DFT results

| Crystal | Space group | Case | Functional | Remark | Result |
|---|---|---|---|---|---|
| trigonal manganese monotelluride (MnTe) | P-3m1 | neutral native Te interstitial, 36-atom host supercell | PBEsol | - | density of states within about 0.4 eV of the Fermi level 0.573 states/eV per atom; spin polarisation near the Fermi level -2.96 %; net spin moment of the cell 1.214 μB; largest spin moment on one atom 3.768 μB |
| orthorhombic YNb5VSn6 | Cmm2 | - | r2SCAN | - | density of states within about 0.4 eV of the Fermi level 0.420 states/eV per atom; energy of mixing from YNb6Sn6 and YV6Sn6 in the P6/mmm structure 9.426 meV/atom |
| CaCu5-type YCu5 | P6/mmm | neutral Y vacancy, 36-atom cell | r2SCAN | - | density of states within about 0.4 eV of the Fermi level 0.460 states/eV per atom |
| trigonal KBa2Nb3O9 | P-3m1 | - | PBE | - | density of states within about 0.4 eV of the Fermi level 0.201 states/eV per atom |
| trigonal SnPt2Se6 | P-3m1 | - | LDA | doubtful: it relaxed to a cell whose proportions differ from the given one's by over 8% | density of states within about 0.4 eV of the Fermi level 0.243 states/eV per atom |
| L12 NbCo3 | Pm-3m | neutral Nb vacancy, 32-atom host supercell | PBE | - | density of states within about 0.4 eV of the Fermi level 1.033 states/eV per atom; spin polarisation near the Fermi level -45.66 %; net spin moment of the cell 17.37 μB; largest spin moment on one atom 1.090 μB |
| orthorhombic HfTiSi4 | F222 | Mo at the Hf position, 1 out of 6 | r2SCAN | - | density of states within about 0.4 eV of the Fermi level 0.280 states/eV per atom |
| cubic Laves phase NbCr2 | - | - | LDA | doubtful | density of states within about 0.4 eV of the Fermi level 1.069 states/eV per atom |